Within ωB97X-D3(BJ), gaseous MoCl3(NEtMe) (name: trichloro(ethylmethylamido)molybdenum) is found to have a shortest center-to-ligand Mo-Cl distance of 2.265 angstrom, a center-to-ligand d_max(Mo–Cl) of 2.276 angstrom, an internuclear separation R(Mo–N) of 1.868 angstrom, a smallest ∠(Cl–Mo–Cl) of 99 degrees, a largest Cl–Mo–Cl bond angle of 124 degrees and a minimum Cl-Mo-N angle of 102 degrees.
Within HSE06 hybrid DFT, Cu replacing Hf (Cu_Hf) in ordered Hf₀.₅Zr₀.₅O₂ [P2₁, monoclinic] (ordered alloy, chemical potentials referenced to the elemental phases) (remark: a hybrid suits this metal reservoir poorly; not checked against measurements) is found to have a defect formation enthalpy with the Fermi energy at midgap of 9.07 eV, an equilibrium charge state for a mid-gap Fermi level of -2 e, a charge-state +3 formation energy (EF at the VB maximum) of 9.54 eV, a charge-state +1 formation energy (EF at the VB maximum) of 10.89 eV, a charge-state -1 formation energy (EF at the VB maximum) of 13.41 eV and a charge-state -2 formation energy (EF at the VB maximum) of 14.81 eV.
H atom transfer from adsorbed CNH to the Si-terminated (112) surface of tetragonal WSi₂, leaving CN* was studied in r2SCAN+rVV10//rev-vdW-DF2 (remark: not checked against measurements; the surface itself rearranges), where its energy change of the surface reaction, each species adsorbed on its own equals -0.23 eV.
Within ωB97M-V//ωB97X-D3(BJ), gaseous Y(EtCp) (name: (ethylcyclopentadienyl)yttrium) (remark: not checked against measurements) is found to have a VDE of the anion of 0.28 eV.
the gas-phase dissociation Zn(OH)(iPr-amd) → Zn(OH) + iPr-amd (iPr-amd: N,N'-diisopropylacetamidinato) was studied in PBE0-D3(BJ)//ωB97X-D3(BJ) (remark: not checked against measurements), where its dissociation energy at 0 K equals 3.61 eV.
Within r2SCAN meta-GGA, a Ga atom (bonded to 4 O at 1.81 to 1.91 Å) in a-Ga-Zn-O (cation ratio Ga:Zn = 2:1) (no defects, quench #1) (remark: such values missed their lab check; a learned potential made the glass) is found to have a C_Q(⁷¹Ga) of -19.1 MHz and an EFG asymmetry parameter η of 0.83.
Within LAK, PdAl [P2₁3, cubic] (remark: not checked against measurements) is found to have an AFS (sum of spin-up and spin-down) of 16.9 Å⁻², a Fermi velocity averaged over the Fermi surface of 6.82 ×10⁵ m/s and a N(EF) of 0.246 states/(eV atom).
Within rev-vdW-DF2//r2SCAN+rVV10, the reaction MoCl5 → MoCl4* + Cl* at a full inhibitor layer of acetic acid (bound by AcOH + OH* → C2H3O2* + H2O; 4.5 per nm²) on hydroxylated (-111) surface of monoclinic ZrO₂, with 4.5 bridging OH groups per nm² (1.33 nm² supercell) (remark: not checked against measurements; a higher saddle may lie on the way; an unconfirmed saddle; other bonds change too) is found to have a transition-state energy relative to the separated reactants of 0.44 eV, an activation energy Ea referenced to the adsorbed state of 1.05 eV and a shift of the transition-state energy by the inhibitor, inhibited less uninhibited surface, each at its best site of 2.92 eV.